crystal	system	functional	remark	⁶⁷Zn quadrupole coupling constant (C_Q) [MHz]
amorphous-phase InGaZnO<sub>4</sub>	Zn atom (bonded to 4 O; 3.60 Å from the defect) at interstitial H (charge +1; as a hydroxyl; nearest metals Ga at 2.5 Å, Zn at 2.5 Å, Zn at 2.5 Å, Zn at 2.6 Å and Ga at 3.0 Å)	LAK on r2SCAN geometries	such values missed their lab check; a learned potential made the glass	25.2